Calculated properties

Formula & Symmetry & System & Theory & Remark & Result \\
\hline
LaMnNP & P4/nmm, No. 129 & spin-polarized, FM & LDA & - & net magnetic moment μ 0.30 Bohr magnetons per atom \\
C14H12N2S4 & P-1 & at 2 GPa & TASK & - & hole effective mass (harmonic mean over directions) 3.531 m_0 \\
ZrCuSiP & P4/nmm, No. 129 & - & r2SCAN & - & ΔEf -0.79 eV/atom \\
NiPt3Te4 & Fmmm, No. 69 & - & MACE-MPA-0 (machine-learned potential) & - & cell volume per atom 26.2 Å³ per atom \\
Bi2Te3O10 & C2/c, No. 15 & biaxial ε∥ = -0.75%, (001) plane & PBEsol & - & hole effective mass (harmonic mean over directions) 1.462 m_0; strain energy Es 0.556 meV per atom; average in-plane stress (tensile positive) -0.483 GPa \\
Au3AgIn5 & I-4m2 & - & SCAN+rVV10 & doubtful: it includes the strain energy of another functional's geometry & ΔEf -0.30 eV/atom \\
PF3 & Ama2, No. 40 & - & rev-vdW-DF2 & doubtful: two programs disagree under rev-vdW-DF2 & cell volume per atom 16.9 Å³ per atom \\
Ti8C2N3 & C2/m, No. 12 & at a pressure of 6 GPa & PBEsol & - & N(E) within ~0.4 eV of EF 0.487 states/eV per atom \\